First-principles data

MACE-MPA-0 (machine-learned potential) predicts that neutral interstitial Ge in monoclinic Ge₇SSe₅Te (Cm, monoclinic) (42-site supercell, all Δμ = 0 relative to the elemental phases) has an E_f of 0.91 eV.
r2SCAN+SOC predicts that a neutral H interstitial in Mg10LaPd2 (P-1) (26-atom cell, from the pure elements) (remark: doubtful: it includes the strain energy of another functional's geometry) has an E_f of -0.26 eV.
SOGGA gives the neutral B interstitial in tetragonal VRuMo₂O₁₀ (P4, tetragonal) (28-site supercell, all Δμ = 0 relative to the elemental phases) (remark: doubtful: it includes the strain energy of another functional's geometry) an E_f of -1.17 eV.
SevenNet-l3i5 (machine-learned potential) predicts that a neutral Ba vacancy in Ba2Au2SnAs (P-6m2) (24-atom cell, from the pure elements) has an E_f of 2.98 eV.
r2SCAN+SOC predicts that a neutral Pd-on-Sn antisite (site 2 of 2) in Pd12Sn3Bi (P4/mmm) (32-atom cell, from the pure elements) (remark: doubtful: it includes the strain energy of another functional's geometry) has an E_f of 1.84 eV.
GGA-PBEsol gives a neutral Ag vacancy in monoclinic CaAg₂Cu₉ (C2/m, monoclinic) (36-site supercell, all Δμ = 0 relative to the elemental phases) an E_f of 1.58 eV.
BLYP predicts that a neutral Ag vacancy (site 2 of 4) in orthorhombic Ag₆InSb (Pmm2, orthorhombic) (32-site supercell, all Δμ = 0 relative to the elemental phases) (remark: doubtful: it includes the strain energy of another functional's geometry) has an E_f of -0.34 eV.
r2SCAN+D3(BJ)+SOC predicts that a neutral Cu vacancy in tetragonal MgCu₂SbS₄ (I4̄2m, tetragonal) (32-site supercell, all Δμ = 0 relative to the elemental phases) (remark: doubtful: it includes the strain energy of another functional's geometry) has an E_f of 0.55 eV.
PET-OMat-S (machine-learned potential) predicts that a neutral S vacancy (site 2 of 3) in orthorhombic Ba₂ZnS₃ (Pnma, orthorhombic) (48-site supercell, all Δμ = 0 relative to the elemental phases) has an E_f of 3.28 eV.
r2SCAN+rVV10 predicts that neutral antisite Co on the Rh sublattice in tetragonal RhCo₂Ni₉ (P4/mmm, tetragonal) (48-site supercell, all Δμ = 0 relative to the elemental phases) (remark: doubtful: it includes the strain energy of another functional's geometry) has an E_f of 0.03 eV.
r2SCAN+D3(BJ) gives neutral antisite Se on the As sublattice in trigonal K₃BiAs₆Se₁₂ (P3̄, trigonal) (44-site supercell, all Δμ = 0 relative to the elemental phases) an E_f of 1.41 eV.
r2SCAN+D4 gives a neutral S interstitial in In2Ga3P3S3 (Pm) (33-atom cell, from the pure elements) an E_f of 0.62 eV.
GGA-PBEsol gives a neutral Sn vacancy (5-fold site) in Pb2CdSn3S6 (P-1) (36-atom cell, from the pure elements) an E_f of 1.23 eV.
r2SCAN+D3(BJ)-ATM predicts that the neutral H interstitial in monoclinic Mg₂Ru₂P (C2/m, monoclinic) (30-site supercell, all Δμ = 0 relative to the elemental phases) has an E_f of 0.29 eV.
GGA-PBEsol gives a neutral P vacancy (site 2 of 2) in MgP2 (Pna21) (48-atom cell, Mg-rich) an E_f of 1.72 eV.
HSE predicts that a neutral Mg vacancy (next to 6 Mg and 8 Rh) in rhombohedral Mg₃TiRh₄ (R3̄m, rhombohedral) (32-site supercell, all Δμ = 0 relative to the elemental phases) (remark: doubtful: it includes the strain energy of another functional's geometry) has an E_f of 3.75 eV.
PET-OMAD-S (machine-learned potential) gives neutral antisite Se on the W sublattice (site 2 of 2) in hexagonal NbW₃S₆Se₂ (P6̄m2, hexagonal) (36-site supercell, all Δμ = 0 relative to the elemental phases) (remark: doubtful: it includes the strain energy of another functional's geometry) an E_f of 5.14 eV.
optPBE-vdW predicts that a neutral Al vacancy (site 1 of 5) in Ba2ZnAl7 (P-4m2) (40-atom cell, from the pure elements) (remark: doubtful: it includes the strain energy of another functional's geometry) has an E_f of 1.42 eV.
GGA-PBEsol gives neutral antisite Bi on the Sc sublattice in orthorhombic Sc₂IrBiO₈ (Cmmm, orthorhombic) (24-site supercell, all Δμ = 0 relative to the elemental phases) (remark: not the ground state; doubtful) an E_f of 6.45 eV.
WC predicts that a neutral W vacancy in tetragonal TaW₄ (I4/m, tetragonal) (supercell of 25 atoms, under tantalum-rich conditions) (remark: doubtful: it includes the strain energy of another functional's geometry) has an E_f of 4.33 eV.
HSE predicts that a neutral Br vacancy (next to 4 Na) in monoclinic Rb₂Na₃Br₅ (C2/m, monoclinic) (30-site supercell, all Δμ = 0 relative to the elemental phases) (remark: doubtful: it includes the strain energy of another functional's geometry) has an E_f of 4.15 eV.
HSE gives a neutral Sc vacancy (4-fold site) in orthorhombic Sc₅Si₂Sb (Fmmm, orthorhombic) (32-site supercell, all Δμ = 0 relative to the elemental phases) (remark: doubtful: it includes the strain energy of another functional's geometry) an E_f of 1.64 eV.
r2SCAN+rVV10 predicts that a neutral Cu interstitial in MgHg3Se2Te2 (Pmm2) (32-atom cell, from the pure elements) has an E_f of 1.34 eV.
rVV10 predicts that a neutral Te vacancy (site 3 of 4) in Mo3VTe8 (Pmm2) (24-atom cell, from the pure elements) has an E_f of 2.05 eV.